Computed values

1. single Mg atom on free-standing ML 1H-WSe$_2$ with an in-plane Se divacancy, both vacancies in the top face at adjacent sites, relaxed adsorption geometry, approach from above: r²SCAN+rVV10 Bader charge of Mg 1.51 e, Hirshfeld moment of Mg 0.12 μB, net spin moment 2 μB, shortest Mg-W distance 2.79 Å
2. Sn-O bond breaking by HF$_2$⁻(aq) in SnO$_2$ modeled as a Sn(OH)$_3$-OSn(OH)$_3$ cluster, pathway with the entering group first bound to the metal, at 1 M etchant with 6 more explicit waters: ωB97M-V/C-PCM//B3LYP-D4 (remark: this method missed its lab check; the change with temperature is unreliable; the metal has fewer neighbors than in many solids, so may react far more easily than its film; the metal may hold too few waters; ωB97M-V's barriers on metals are below measured ones; forms with a further bridge, which can be much lower, were left out) log10 of the Eyring rate per bond in s⁻¹ (80 °C, 1 mol/L of etchant) 2.6
3. bare TiO$_2$-terminated tetragonal SrTiO$_3$(001) after adsorption of 5.0 HCl per nm², simulation cell with a 1.21 nm² cross-section parallel to the surface: r²SCAN+rVV10 (remark: a rebuilt layer, which a real surface needn't reach; from a provisional projection) mean ICOHP of the intact back bonds to Ti before the modification (lifted surface O bonded to 2 H of the added atoms) -5.66 eV, mean ICOHP of the intact back bonds to Ti after the modification (lifted surface O bonded to 2 H of the added atoms) -2.74 eV
4. exchange reaction Sc(CH$_3$)Br$_2$(g) + Al(CH$_3$)$_3$(g) → Sc(CH$_3$)$_2$Br(g) + Al(CH$_3$)$_2$Br(g): ωB97X-D3(BJ) Sc-C distance (new bond in the first product) 2.16 Å, Sc-C Mayer bond order (new bond in the first product) 1.04, Hirshfeld charge on the Sc in the first product 0.74 e, Al-Br distance (new bond in the second product) 2.27 Å, Al-Br Mayer bond order (new bond in the second product) 1.12, Hirshfeld charge on the Al in the second product 0.55 e
5. tungsten (Pm-3n, No. 223), silver diffusing interstitially: r²SCAN Bader charge of Ag (in the lowest state) -0.89 e, magnetic moment of Ag (in the lowest state) 0 μB, relaxation volume (in the lowest state) 23.4 Å³, shortest Ag-W distance (in the lowest state) 2.36 Å
6. silicon carbodiimide nitride (Aea2, No. 41), point defect $\mathrm{P_{i}}$, P chemical potential of -1.09 eV relative to its elemental reference: r²SCAN with HSE06 band edges (remark: a lower state may be missing; the host itself is unstable; the chemical potentials are unsure; an unsure finite-size correction; not checked against measurements) formation energy with Fermi level at valence band top (charge +3) 0.67 eV, formation energy with Fermi level at valence band top (charge +2) 1.47 eV, formation energy with Fermi level at valence band top (charge -3) 16.82 eV
7. SiCl$_3$ on the Si-terminated (110) surface of Mo$_3$Si precovered with 4.4 Cl/nm², 1.35 nm² of surface per periodic cell: rev-vdW-DF2 (remark: this method missed its lab check on clean surfaces) formation energy (against HCl(g), SiH4(g) and H2(g)) -3.88 eV, change in adsorption energy from the clean surface (positive if weaker) -0.15 eV
8. aluminum nitride, $\mathrm{C_{N}}$–$\mathrm{Ge_{Al}}$ center, charge -2, atom: C with 3 Al at 1.92 to 1.93 Å and 1 Ge at 1.96 Å, part of the defect: PBEsol ΔSCF on r²SCAN geometries (remark: such values missed their lab check) core-level C 1s binding-energy shift (relative to C on N's site at charge -1) 0.27 eV
9. amorphous Ga-Zn oxide (Ga:Zn = 1:2), O atom (bonded to 1 Ga and 2 Zn at 1.80 to 1.97 Å), defect-free, quenched sample 7: r²SCAN (remark: such values missed their lab check; a learned potential made the glass) quadrupole coupling C_Q of ¹⁷O 4.13 MHz, field-gradient asymmetry η 0.26
10. boundary diffusion of the substitutional-Si/Ni-site-vacancy pair along the Σ3 (111) symmetric tilt boundary with [1-10] tilt axis in CsCl-type NiAl: GGA-PBEsol (remark: not checked against measurements; a path might leave an antisite behind; a lower path may exist) migration barrier (along [1-10]) 2.16 eV, migration barrier (along [11-2]) 2.16 eV
11. HfAl (Cmcm, No. 63), N at a vacancy of Al near Al on Hf's site: GGA-PBEsol (remark: not checked against measurements) formation energy relative to that of interstitial N next to a vacancy of Hf -0.49 eV
12. beta-gallium oxide (C2/m, No. 12), $\mathrm{N_{O}}$–$\mathrm{Va_{O}}$ center, first O site 4-coordinate by Ga, mean 2.01 Å, second O site 3-coordinate by Ga, mean 1.87 Å, spin-only moments 1 μB (charge 0) and 0 μB (charge -1), charge 0 in a higher-lying local minimum: HSE (remark: one charge is never the lowest (negative U); such energies were too low in their lab check) vertical emission energy if radiative (electron capture at charge 0) 0.54 eV, vertical photoionization energy (electron release from charge -1) 3.13 eV
13. amorphous oxide with a metal composition of In:Ga:Zn = 3:1:2, Ga atom (bonded to 5 O; 3.51 Å from the defect) at interstitial H (charge -1; as H on metal; nearest metals Ga at 1.7 Å, In at 1.9 Å, In at 2.3 Å, Zn at 3.2 Å and Ga at 3.5 Å): r²SCAN (remark: such values missed their lab check; a learned potential made the glass; usually not the lowest form at this charge; the sign means little, as η is near 1) quadrupole coupling C_Q of ⁷¹Ga -7.9 MHz, field-gradient asymmetry η 0.92
14. wurtzite GaN with 25% Be and 25% Ge on the cation sublattice, σ = 0, monodomain, single SQS configuration, Ga$_{24}$Be$_{12}$Ge$_{12}$N$_{48}$: DFT-LDA (remark: the same calculation in r2SCAN+rVV10 missed its lab check) piezoelectric constant d33 1.9 pm/V, piezoelectric constant d31 -1.0 pm/V, piezoelectric constant d15 -2.1 pm/V, piezoelectric constant d33,f of a clamped film (along c) 1.49 pm/V
15. C2H6 adsorbed on a free monolayer of WS2, coverage 0.72 per nm², intact: r²SCAN+rVV10 net Bader charge on the adsorbate -0.01 e, vacuum level shift on adsorption -0.03 eV
16. ordered Hf$_{0.5}$Zr$_{0.5}$O$_2$ (Pc, No. 7), $\mathrm{La_{Zr}}$–$\mathrm{Ta_{Hf}}$ center, polar orthorhombic phase, Hf and Zr in alternate (001) planes, charge 0, atom: Ta with 7 O at 1.93 to 2.30 Å, part of the defect: r²SCAN Bader charge of Ta (ground state) 2.92 e
17. chd* → cyclo[CH$_2$CHCHCHCHCH]* + H* on Mo(110) with 2.7 CH$_2$CHCH$_2$ nm⁻² preadsorbed, 1.12 nm² cell, chd: 1,3-cyclohexadiene: rev-vdW-DF2 (remark: the layer rearranges into a higher form than its reference, and a lower one may exist) C-H distance in the transition state (breaking bond) 1.48 Å, magnitude of the transition state's imaginary frequency (rigid slab) 972 cm-1, net Bader charge on the adsorbate in the transition state -1.18 e, zero-point correction to the forward barrier -0.15 eV
18. amorphous oxide with a metal composition of In:Ga:Zn = 3:2:1, Ga atom (bonded to 4 O; 3.24 Å from the defect) at an O vacancy (charge 0; the missing O was bonded to 1 In, 1 Ga and 1 Zn; nearest metals Zn at 1.6 Å, Ga at 1.6 Å, In at 2.2 Å, Ga at 3.2 Å and Ga at 3.7 Å): LAK on r²SCAN geometries (remark: such values missed their lab check; a learned potential made the glass; the sign means little, as η is near 1) quadrupole coupling C_Q of ⁷¹Ga 20.0 MHz
19. tungsten disilicide (I4/mmm, No. 139), point defect $\mathrm{Va_{W}}$: RPBE + dilute-defect thermodynamics (remark: the same calculation in r2SCAN missed its lab check on diffusion in compounds; may not be converged with the cell's size) effective (Arrhenius) formation energy at 300 °C (stoichiometric crystal) 1.72 eV, effective (Arrhenius) formation energy at 300 °C (0.2 at.% excess Si) 0.00 eV, effective (Arrhenius) formation energy at 300 °C (0.2 at.% excess W) 4.87 eV
20. dissociation of adsorbed cyclo[CH(SiH$_3$)CHCHCHCH] into adsorbed Cp and SiH$_3$ on the Si-terminated HfSi(210) surface (lattice parameters b < c < a): rev-vdW-DF2 (remark: not checked against measurements) reaction energy (each species adsorbed separately) -0.65 eV
21. antipolar orthorhombic Pbca Hf$_{0.5}$Zr$_{0.5}$O$_2$ with a gadolinium cation fraction of 6.25% and a compensating oxygen-vacancy concentration of 1.56% of O sites, coherent with the (001) plane of the polar phase at +2% biaxial strain, in its own most stable orientation, one SQS supercell (Hf$_{15}$Zr$_{15}$Gd$_2$O$_{63}$): HSE06 on r²SCAN+rVV10 geometries (remark: not checked against measurements) energy relative to the polar Pca21 film -10.2 meV per formula unit
22. shorted metal-ferroelectric-metal structure of Pca2_1 HfO$_2$(001) with Ta-terminated TaN(111) as top and bottom electrodes, 8 cation layers, rock-salt TaN strained to match the film, abrupt interfaces, single domain, polarization referenced to cubic fluorite: LDA on r²SCAN+rVV10 geometries (remark: not checked against measurements; an electrode reconstructed) out-of-plane electric field in the film (negative if it opposes the polarization) 4.5 MV/cm
23. a Si vacancy near the interface of SiO2 on Si(111), 0.7 Å into the Si from interface 2, at a site bonded to 1 O + 3 Si: TASK (remark: one site in one model; shallow levels aren't counted) stable charge with the Fermi level at the VBM of Si 0.00 e, stable charge with the Fermi level at the CBM of Si -1 e
24. α-cristobalite SiO$_2$(101) slab with single (Q3) silanols at a coverage of 4.9 nm⁻², C atom (in C4H12NO3Si; bonded to 3 H and C; C-C 1.51 Å) of the adsorbed product of the step O-SiH2(NEt2)* + O3 → O-SiH2(NEtCHMe-OOOH)* (earlier: SiH2(NEt2)2 binds at O-H and loses NEt2 as HNEt2), areal coverage of 0.61 per square nanometer: r²SCAN ΔSCF on r²SCAN+rVV10 geometries (remark: not checked against measurements; the product may have lower forms) core-level C 1s binding-energy shift (relative to C bonded to 3 H and C in gaseous SiH2(NEt2)2) 0.62 eV, initial-state part of the C 1s shift (relative to C bonded to 3 H and C in gaseous SiH2(NEt2)2) 0.98 eV, final-state (screening) part of the C 1s shift (relative to C bonded to 3 H and C in gaseous SiH2(NEt2)2) -0.36 eV
25. pristine Pd(111), C atom (bonded to 3 H and N; one of 8 alike) of intact adsorbed Hf(NMe2)4, areal coverage of 0.95 per square nanometer: PBEsol ΔSCF on r²SCAN+rVV10 geometries (remark: its lab check passed, but had no case like this) core-level C 1s binding energy (from the Fermi level, calibrated to one measured line) 284.73 eV
26. wurtzite GaN with 16.7% Ca and 8.33% Nb on the cation sublattice, fully relaxed, one Ga$_{36}$Ca$_8$Nb$_4$N$_{48}$ SQS, lowest unconstrained polarization switching pathway found for 48 f.u.: DFT-LDA (remark: not checked against measurements) switching barrier 84.7 meV per formula unit
27. oxidation of the Ge–Si bond in the SiGe cluster model Ge(OH)$_3$-SiH$_3$ by HO$_2$⁻ in water, 3 extra explicit H2O, [etchant] = 1 M, multistep oxidation pathway: ωB97M-V/SMD//B3LYP-D4 (remark: this method missed its lab check) electronic energy of the third transition state relative to the separated reactants (Ge-O forms and O-O breaks) -58.6 kJ/mol
28. gaseous CoCp(chd), name: (1,3-cyclohexadiene)(cyclopentadienyl)cobalt: G0W0@ωB97X-D3(BJ)//ωB97X-D3(BJ) (remark: not checked against measurements) binding energy of occupied level 7 (counted from the highest, with levels of like energy grouped) 9.2 eV, binding energy of occupied level 8 (counted from the highest, with levels of like energy grouped) 10.8 eV, binding energy of occupied level 9 (counted from the highest, with levels of like energy grouped) 11.6 eV, binding energy of occupied level 10 (counted from the highest, with levels of like energy grouped) 12.3 eV, binding energy of occupied level 11 (counted from the highest, with levels of like energy grouped) 13.0 eV, binding energy of occupied level 12 (counted from the highest, with levels of like energy grouped) 13.4 eV
29. fluorinated m-HfO$_2$ (001) slab, 7.6 bridging F/nm², then 0.9/nm² O each exchanged for 2 F, recoil ejection of HfF from the surface, single trajectory, E$_{recoil}$ = 27.05 eV, HfF with its bridging ligands kicked collectively along the outward normal, 5 Hf–O + 1 Hf–F + 1 F–Hf bonds to the surface, Hf depth 2.23 Å below the top atom, cell area 1.06 nm², 0 K: r²SCAN molecular dynamics gain in potential energy (at 217.55 fs) 15.07 eV, gain in potential energy (at 243.5 fs) 14.75 eV, gain in potential energy (at 268.82 fs) 15.95 eV
30. pristine GaAs(110), surface As atom (bonded to 3 Ga, and to F of the adsorbate; 0.4 Å below the adsorbate-free surface's top heavy atom) beside reacted XeF2 (split into Xe (with no bond to the surface), F (on Ga) and F (on As)), areal coverage of 0.74 per square nanometer: PBEsol ΔSCF on r²SCAN+rVV10 geometries (remark: its lab check passed, but had no case like this; other products may be lower) core-level As 3d5/2 binding-energy shift (relative to the substrate's own line) 1.18 eV
31. N_O in amorphous Ga-Zn oxide (Ga:Zn = 2:1), O site originally coordinated by two Ga at 1.80 and 1.84 Å and one Zn at 2.13 Å: HISS (remark: a learned potential made the glass; not checked against measurements, and a related check on crystals missed; one site in one model) reaction energy of filling the O vacancy (negative if favourable) (from ½N2, charge 0 when empty and -1 when filled, Fermi level at the conduction band minimum) -0.55 eV, reaction energy of filling the O vacancy (negative if favourable) (from ½N2, charge +2 when empty and -1 when filled, Fermi level at the conduction band minimum) -2.21 eV
32. distorted form of the adsorbate-free c-TaN(100) surface, surface N atom (bonded to H and Ta; 1.7 Å above the adsorbate-free surface's top heavy atom) beside reacted H2Se (split into HSe (on Ta) and H (on N)), areal coverage of 0.65 per square nanometer: RPBE ΔSCF on r²SCAN+rVV10 geometries (remark: its lab check passed, but had no case like this; the thin slab distorts; the surface is metastable, as it has a lower form; the slab is probably too thin, so it may be 0.4 eV off; other products may be lower) core-level N 1s binding energy (from the Fermi level, calibrated to one measured line) 396.90 eV, core-level N 1s binding-energy shift (relative to the substrate's own line) -1.55 eV